Calculated properties

Crystal; System; Functional; Remark; Result
amorphous SiO2 with a surface F coverage of 4.1 nm⁻²; etch step (*O)3SiF + HF(g) + H2O(g) → (*O)2SiF2 + *OH + H2O(g) (HF breaking the Si-O back bond, with H2O as the proton's relay), at the Si that starts bonded to F at 1.56, O at 1.61, O at 1.62 and O at 1.64 Å, whose 1.64 Å bond breaks, 1.45 nm² cell; r²SCAN+rVV10; "not checked against measurements; one patch of a glass that a learned potential made; one site of one small amorphous model; the surface is metastable, as it has a lower form"; "co-adsorption energy of the two reactant molecules (negative if bound) -1.16 eV; E(separated products) − E(separated reactants) -1.23 eV; reaction energy ΔE at the most favourable site found (isolated reactants to isolated products) -1.33 eV; relative energy of the adsorbed product state (separated reactants = 0) -1.85 eV; desorption energy of the gas-phase product 0.62 eV"
a-Si3N4 (NH2 areal density = 4.3 nm⁻², NH areal density = 4.3 nm⁻²); etch step (*N)2(*NH)Si(NH2) + HF(g) + H2O(g) → (*N)(*NH)SiF(NH2) + *NH + H2O(g) (HF breaking the Si-N back bond (to *N), with H2O as the proton's relay), at the Si that starts bonded to N at 1.71, N at 1.71, N at 1.81 and N at 1.85 Å, whose 1.81 Å bond breaks, 1.16 nm² cell; r²SCAN+rVV10; "not checked against measurements; one patch of a glass that a learned potential made; one site of one small amorphous model; the surface is metastable, as it has a lower form"; "co-adsorption energy of the two reactant molecules (negative if bound) -1.74 eV; reaction energy ΔE at the most favourable site found (isolated reactants to isolated products) -2.28 eV"